Simulation summary

At the r2SCAN+U level, CuUF6 in P-1 shows an electron DOS effective mass of 3.4 m₀, an effective DOS N_c (T = 300 K) of 1.6e+20 cm⁻³, an energy difference from the first conduction band to the next with the same spin of 1.57 eV, an energy separation to the opposite-spin conduction band minimum of 2.26 eV, a hole effective mass m_h* of 4.6 m₀ and a hole density-of-states effective mass of 6.7 m₀. At the r²SCAN level, Cu3Au-type Ni3In shows a K_0 of 173 GPa.